Simulation summary

HSE06 hybrid DFT gives a cobalt atom occupying a ruthenium lattice site (Co_Ru) (13-fold site) in MoRu₃Si₂ (space group #123) (1 of 12 replaced) a density of states within about 0.4 eV of the Fermi level of 0.268 states/eV per atom.
LAK gives ordered Ba₀.₅Sr₀.₅Fe₂Se₄ (space group #83) (remark: not the ground state) a density of states within about 0.4 eV of the Fermi level of 0.551 states/eV per atom, a spin polarisation near the Fermi level of 36.25 % and a largest spin moment on one atom of 2.891 μB.
r2SCAN meta-GGA predicts that Ag substituting for Ti in TiTaAl4 (space group Cmcm) (1 in 6) has a density of states within about 0.4 eV of the Fermi level of 0.398 states/eV per atom.
HSE06 hybrid DFT predicts that IrNi₅Zn₆ (space group #65) has a density of states within about 0.4 eV of the Fermi level of 0.264 states/eV per atom.
rev-vdW-DF2 predicts that a phosphorus atom occupying a carbon lattice site (P_C) (site 3 of 3) in Ti₃VAl₂C₂ (space group #164) (25% P-doped) has a density of states within about 0.4 eV of the Fermi level of 0.527 states/eV per atom.
DFT-LDA gives Ti substituting for Cr in Zr2Cr3Si (space group P63/mmc) (1 in 18) a density of states within about 0.4 eV of the Fermi level of 0.990 states/eV per atom.
r2SCAN meta-GGA predicts that a lithium atom occupying a gallium lattice site (Li_Ga) (5-fold site) in ordered LaRh₂Ga₁.₅Al₀.₅ (space group #21) (1 of 9 replaced) has a density of states within about 0.4 eV of the Fermi level of 0.505 states/eV per atom.
HSE06 hybrid DFT gives an indium atom occupying a tin lattice site (In_Sn) in YScPd₄Sn₂ (space group #166) (1 of 8 replaced) a density of states within about 0.4 eV of the Fermi level of 0.376 states/eV per atom.
MGGAC predicts that a cadmium atom occupying a tin lattice site (Cd_Sn) (site 5 of 5) in Y₂Rh₃Sn₅ (space group #4) (1 of 20 replaced) has a density of states within about 0.4 eV of the Fermi level of 0.434 states/eV per atom.
DFT (PBEsol) predicts that Hf substituting for Zr in L12 ZrAl3 (space group Pm-3m) (1 in 8) has a density of states within about 0.4 eV of the Fermi level of 0.428 states/eV per atom.
WC gives a neutral vacant carbon site (Vac_C) (next to 1 Ge and 3 Sn) in ordered Sn₀.₅Ge₁.₅C (space group #156) (24-atom host supercell) a density of states within about 0.4 eV of the Fermi level of 0.233 states/eV per atom.
DFT (PBEsol) predicts that a manganese atom occupying a ruthenium lattice site (Mn_Ru) in TiVRuSn (space group #216) (1 of 8 replaced) has a density of states within about 0.4 eV of the Fermi level of 0.452 states/eV per atom, a spin polarisation near the Fermi level of 20.49 %, a net spin moment of the cell of 22.93 μB and a largest spin moment on one atom of 2.258 μB.
HSE06 hybrid DFT predicts that Sc5Te2 (space group Cmcm) has a density of states within about 0.4 eV of the Fermi level of 0.768 states/eV per atom.
AM05 gives a platinum atom occupying a ruthenium lattice site (Pt_Ru) (site 5 of 8) in Ru₄IrNi₂ (space group #156) (12.5% Pt-doped) a density of states within about 0.4 eV of the Fermi level of 1.237 states/eV per atom.
rev-vdW-DF2 predicts that Zr substituting for Sr (14-fold site) in Sr5As3 (space group P63/mcm) (1 in 30) has a density of states within about 0.4 eV of the Fermi level of 0.373 states/eV per atom.
DFT (PBEsol) gives neutral nickel on the germanium site (Ni_Ge) (10-fold site) in Ni₇Ge₄ (space group #187) (33-atom host supercell) a density of states within about 0.4 eV of the Fermi level of 0.619 states/eV per atom.